DFT results

Calculations on gaseous Si(iBu)F3⁺ (doublet, cation of: trifluoro(isobutyl)silane) with ωB97X-D3(BJ) yield a zero-point energy of 3.489 eV.
Calculations on gaseous TiF4(PMe3)⁻ (doublet, anion of: tetrafluoro(trimethylphosphine)titanium) with ωB97X-D3(BJ) yield a zero-point energy of 3.318 eV.
Calculations on gaseous GeHCl2⁻ (singlet, anion of: dichlorogermyl radical) with ωB97X-D3(BJ) yield a zero-point energy of 0.245 eV.
Calculations on gaseous Ir(C2H4)(CO)⁺ (singlet, cation of: carbonyl(ethylene)iridium) with ωB97X-D3(BJ) yield a zero-point energy of 1.736 eV.
Calculations on gaseous SiEt2Cl⁺ (singlet, cation of: chlorodiethylsilicon) with ωB97X-D3(BJ) yield a zero-point energy of 3.641 eV.
With ωB97X-D3(BJ), we obtain for gaseous MoCpMe(CO)3 (name: tricarbonyl(cyclopentadienyl)(methyl)molybdenum) a zero-point energy of 4.042 eV.
With ωB97X-D3(BJ), we obtain for gaseous MoO2(OiPr)⁺ (singlet, cation of: isopropoxodioxomolybdenum) a zero-point energy of 2.872 eV.
With ωB97X-D3(BJ), we obtain for gaseous MoO2Cl2(NMe3) (name: dichlorodioxo(trimethylamine)molybdenum) a zero-point energy of 3.674 eV.
Calculations on gaseous Ru(CO)3(PF3)⁻ (doublet, anion of: tricarbonyl(trifluorophosphine)ruthenium) with ωB97X-D3(BJ) yield a zero-point energy of 0.932 eV.
With ωB97X-D3(BJ), we obtain for gaseous InCl2(OH2)⁻ (singlet, anion of: aquadichloroindium) a zero-point energy of 0.722 eV, a lowest harmonic wavenumber of 79 cm-1 and a highest harmonic wavenumber of 3738 cm-1.
Calculations on gaseous Zn(OtBu)⁺ (singlet, cation of: (tert-butoxo)zinc) with ωB97X-D3(BJ) (remark: the ion is at best metastable) yield a zero-point energy of 3.401 eV.
Calculations on gaseous GeMeI (name: iodo(methyl)germanium) with ωB97X-D3(BJ) yield a zero-point energy of 0.990 eV, a lowest harmonic wavenumber of 102 cm-1 and a highest harmonic wavenumber of 3150 cm-1.
With ωB97X-D3(BJ), we obtain for gaseous Si(iPr)3⁻ (singlet, anion of: triisopropylsilicon) a zero-point energy of 7.641 eV.
Calculations on gaseous TaF4(NH2)⁺ (doublet, cation of: amidotetrafluorotantalum) with ωB97X-D3(BJ) yield a zero-point energy of 0.908 eV, a lowest harmonic wavenumber of 70 cm-1 and a highest harmonic wavenumber of 3535 cm-1.
Calculations on gaseous SnF4(NMe3)⁻ (doublet, anion of: tetrafluoro(trimethylamine)tin) with ωB97X-D3(BJ) yield a zero-point energy of 3.528 eV.
Calculations on gaseous GeMe2Br (name: bromodimethylgermanium) with ωB97X-D3(BJ) yield a zero-point energy of 2.018 eV.
Calculations on gaseous GaCl3(CO) (name: carbonyltrichlorogallium) with ωB97X-D3(BJ) yield a zero-point energy of 0.300 eV, a lowest harmonic wavenumber of 55 cm-1 and a highest harmonic wavenumber of 2316 cm-1.
Calculations on gaseous GeH(CF3) (name: hydrido(trifluoromethyl)germanium) with ωB97X-D3(BJ) yield a zero-point energy of 0.537 eV, a lowest harmonic wavenumber of 48 cm-1 and a highest harmonic wavenumber of 2005 cm-1.
Calculations on gaseous SeH(NHMe)⁻ (doublet, in loosely held pieces, anion of: hydrido(methylamido)selenium) with ωB97X-D3(BJ) yield a zero-point energy of 1.534 eV, a lowest harmonic wavenumber of 57 cm-1 and a highest harmonic wavenumber of 3290 cm-1.
With ωB97X-D3(BJ), we obtain for gaseous Ga(vinyl)⁺ (doublet, cation of: vinylgallium) a zero-point energy of 1.092 eV, a lowest harmonic wavenumber of 203 cm-1 and a highest harmonic wavenumber of 3225 cm-1.
Calculations on gaseous SiMe2(NiPr2)⁻ (singlet, anion of: (diisopropylamido)dimethylsilicon) with ωB97X-D3(BJ) yield a zero-point energy of 7.282 eV.
With ωB97X-D3(BJ), we obtain for gaseous CoCl3⁺ (quartet, rearranged, cation of: cobalt trichloride) a zero-point energy of 0.084 eV.
With ωB97X-D3(BJ), we obtain for gaseous GeCl3(O2CH)⁻ (doublet, anion of: trichloro(formato)germane) a zero-point energy of 0.735 eV, a lowest harmonic wavenumber of 73 cm-1 and a highest harmonic wavenumber of 2996 cm-1.
With ωB97X-D3(BJ), we obtain for gaseous AlH2(PH3)⁺ (singlet, cation of: dihydrido(phosphine)aluminium) a zero-point energy of 1.109 eV, a lowest harmonic wavenumber of 18 cm-1 and a highest harmonic wavenumber of 2558 cm-1.
With ωB97X-D3(BJ), we obtain for gaseous Mo(cod)(CO)⁻ (doublet, anion of: carbonyl(1,5-cyclooctadiene)molybdenum) a zero-point energy of 5.099 eV.
With ωB97X-D3(BJ), we obtain for gaseous LaCl2 (name: lanthanum dichloride) a zero-point energy of 0.047 eV.
Calculations on gaseous HfCp(NH2)3⁻ (doublet, anion of: triamido(cyclopentadienyl)hafnium) with ωB97X-D3(BJ) (remark: the ion is at best metastable) yield a zero-point energy of 4.284 eV.
Calculations on gaseous SbOCl3 (name: trichlorooxoantimony) with ωB97X-D3(BJ) yield a zero-point energy of 0.180 eV, a lowest harmonic wavenumber of 120 cm-1 and a highest harmonic wavenumber of 900 cm-1.
Calculations on gaseous NiClBr⁺ (quartet, cation of: bromochloronickel) with ωB97X-D3(BJ) (remark: a ground state's spin is unsure) yield a zero-point energy of 0.049 eV.
Calculations on gaseous SiF3Cl (name: chlorotrifluorosilane) with ωB97X-D3(BJ) yield a zero-point energy of 0.308 eV, a lowest harmonic wavenumber of 218 cm-1 and a highest harmonic wavenumber of 1009 cm-1.
Calculations on gaseous BBr3(NCMe)⁻ (doublet, anion of: (acetonitrile)tribromoboron) with ωB97X-D3(BJ) yield a zero-point energy of 1.426 eV.
Calculations on gaseous CoHCl2 (name: dichlorohydridocobalt) with ωB97X-D3(BJ) yield a zero-point energy of 0.219 eV.